Computed values

Q: What does ωB97X-D3(BJ) give for the product complex of the gas-phase ligand exchange RuCl4 + AlI3 → RuCl3I + AlClI2 (singlet) (remark: a ground state's spin is unsure; spin-contaminated)?
A: The entropy minus the summed entropies of the isolated reactants, all at 1 bar and 298 K is -172.1 J/(mol K).

Task: estimate the ωB97X-D3(BJ) result for the reactant complex of the gas-phase ligand exchange Rh(Me-amd)(CO)2 + SiH2Cl2 → RhCl(CO)2 + SiH2ClN(C(CH3)(NCH3))(CH3) (singlet; Me-amd: N,N'-dimethylacetamidinate).
Answer: entropy minus the summed entropies of the isolated reactants, all at 1 bar and 298 K -167.8 J/(mol K) and overall charge on the first reactant's atoms by Hirshfeld (stockholder) partitioning 0.12 e

Q: What does ωB97X-D3(BJ) give for the reactant complex of the gas-phase protolysis Ru(Me-amd)2(CO)2 + H2O2 → Ru(Me-amd)(OOH)(CO)2 + HMe-amd (singlet; HMe-amd: N,N'-dimethylacetamidine, Me-amd: N,N'-dimethylacetamidinate)?
A: The entropy minus the summed entropies of the isolated reactants, all at 1 bar and 298 K is -154.0 J/(mol K) and the overall charge on the first reactant's atoms by Hirshfeld (stockholder) partitioning is 0.11 e.

Task: estimate the ωB97X-D3(BJ) result for the reactant complex of the gas-phase protolysis Ni(Me-amd)2 + N2H4 → Ni(Me-amd)(NH2NH) + HMe-amd (singlet; HMe-amd: N,N'-dimethylacetamidine, Me-amd: N,N'-dimethylacetamidinate).
Answer: entropy minus the summed entropies of the isolated reactants, all at 1 bar and 298 K -175.9 J/(mol K) and overall charge on the first reactant's atoms by Hirshfeld (stockholder) partitioning -0.16 e